Simulation summary

crystal; symmetry; system; method; D(E) averaged from about 0.4 eV below to about 0.4 eV above E_F [states/eV per atom]
Ba1 Ca3 Sr2; P4/mmm; -; r²SCAN+SOC; 1.411
Hf1 N5 Ti5; C2/m; -; vdW-DF-C09; 0.476
Ag1 Al3 Ni2; P3m1; Cu atom occupying a Ni lattice site (Cu_{Ni}) (6-fold site), 1 out of 8; DFT-r2SCAN; 0.464
trinickel nitride; P6_322; Sn atom occupying a Ni lattice site (Sn_{Ni}), 1 out of 18; BEEF-vdW; 0.586